Crystal  Space group  Case  Functional  Result  measured
CoAgAl3  No. 156  -  GGA-PBEsol  calculated density 5.444 g cm⁻³; ⟨dNN⟩ 2.472 angstrom; a-axis length 4.137 angstrom; unit cell dimension c 5.097 angstrom; ⟨dNN⟩ (Ag site, 11-fold coordination) 2.690 angstrom  -
L12 LaPd3  No. 221  (001) biaxial strain, ε = -2.4%  GGA-PBEsol  calculated density 10.88 g cm⁻³; ⟨dNN⟩ 2.865 angstrom; minimum first-shell distance around Pd 2.865 angstrom; distance from palladium to the furthest atom in its first coordination sphere 2.939 angstrom; εzz (z normal to the (001) plane) 2.643 %  -
B2 RuTi  No. 221  -  GGA-PBEsol  calculated density 8.749 g cm⁻³; ⟨dNN⟩ 2.638 angstrom; a-axis length 3.046 angstrom; ⟨dNN⟩ (Ti site, 8-fold coordination) 2.638 angstrom  a = 3.06 Å (CsCl type)
CaO  -  (001) biaxial strain, ε = +3.6%  GGA-PBEsol  calculated density 3.240 g cm⁻³; ⟨dNN⟩ 2.348 angstrom; minimum first-shell distance around O 2.348 angstrom; distance from oxygen to the furthest atom in its first coordination sphere 2.474 angstrom; εzz (z normal to the (001) plane) -1.689 %  unstrained CaO (lime, cubic, Fm-3m): density = 3.3 g/cm³
KO3Cl phase II  -  -  r²SCAN  calculated density 2.558 g cm⁻³; ⟨dNN⟩ 1.769 angstrom; a-axis length 5.748 angstrom; ⟨dNN⟩ (K site, 9-fold coordination) 2.931 angstrom  KO3Cl (monoclinic, P21/m): density = 2.32 g/cm³
B2 AuMg  No. 221  -  GGA-PBEsol  calculated density 10.63 g cm⁻³; ⟨dNN⟩ 2.821 angstrom; a-axis length 3.257 angstrom; ⟨dNN⟩ (Mg site, 8-fold coordination) 2.821 angstrom  a = 3.266 Å (CsCl type (B2))
Tl3TaO4  No. 217  -  r²SCAN  calculated density 8.803 g cm⁻³; ⟨dNN⟩ 2.219 angstrom; a-axis length 6.866 angstrom; mean first-shell distance at the O site 1.866 angstrom  -
fluorite-type CuAl2  Fm-3m  -  GGA-PBEsol  calculated density 4.171 g cm⁻³; ⟨dNN⟩ 2.477 angstrom; a-axis length 5.720 angstrom; ⟨dNN⟩ (Cu site, 8-fold coordination) 2.477 angstrom  CuAl2 (C16, I4/mcm): density = 4.357 g/cm³